Crystal, Symmetry, Case, Method, Remark, Result
tantalum(IV) carbide, "P3m1, trigonal", "neutral interstitial Ta (Taᵢ), calculated in a cell of 30 atoms", WC, -, electronic density of states near the Fermi level (within about 0.4 eV) 0.386 states/eV per atom
NbWS4, R3m, "neutral S-on-W antisite, 24-atom cell", PBE+D3(BJ), -, electronic density of states near the Fermi level (within about 0.4 eV) 0.517 states/eV per atom
C15b Laves phase MgCu₄Sn, -, -, DFT (PBEsol), -, electronic density of states near the Fermi level (within about 0.4 eV) 0.193 states/eV per atom
elemental iron, "Fm3̄m, cubic", -, DFT (PBE), doubtful, electronic density of states near the Fermi level (within about 0.4 eV) 1.608 states/eV per atom
C15 ZrMo2, Fd-3m, -, DFT-LDA, -, electronic density of states near the Fermi level (within about 0.4 eV) 0.648 states/eV per atom
hexagonal tungsten monocarbide, -, "Bi-on-W substitution (Bi_W), 1/18 substitution", r2SCAN+rVV10, -, electronic density of states near the Fermi level (within about 0.4 eV) 0.181 states/eV per atom
IrWO₅, "Amm2, orthorhombic", -, r2SCAN meta-GGA, -, electronic density of states near the Fermi level (within about 0.4 eV) 0.256 states/eV per atom
Fe₂PtNi, "Cmmm, orthorhombic", "Co-on-Ni substitution (Co_Ni), 25% Co-doped", DFT (PBE), -, electronic density of states near the Fermi level (within about 0.4 eV) 0.842 states/eV per atom; electron spin polarization in an energy window around EF -47.92 %; net spin magnetic moment per cell 26.55 μB; maximum local spin moment 2.734 μB
Ti3Ta3Al2C4, P3m1, -, DFT (PBE), -, electronic density of states near the Fermi level (within about 0.4 eV) 0.316 states/eV per atom
PbCdSnTe₃, "P3m1, trigonal", -, rSCAN, -, electronic density of states near the Fermi level (within about 0.4 eV) 0.109 states/eV per atom
PdRuSi, "P6̄2m, hexagonal", -, DFT (PBEsol), -, electronic density of states near the Fermi level (within about 0.4 eV) 0.810 states/eV per atom; electron spin polarization in an energy window around EF -1.90 %; maximum local spin moment 0.178 μB
NbW₃S₈, "Pmm2, orthorhombic", "neutral W vacancy defect (Vac_W) (site 2 of 3), calculated in a cell of 24 atoms", revPBE, -, electronic density of states near the Fermi level (within about 0.4 eV) 0.233 states/eV per atom